First-principles data

formula; case; theory; remark; segregation energy from a substitutional site in bulk Mo (negative if bound) [eV]
nickel at the Σ11 (113)[1-10] symmetric tilt boundary of body-centered cubic Mo; lowest-energy interstitial site, one solute atom per 0.99 nm²; r²SCAN; this method missed its lab check; -1.16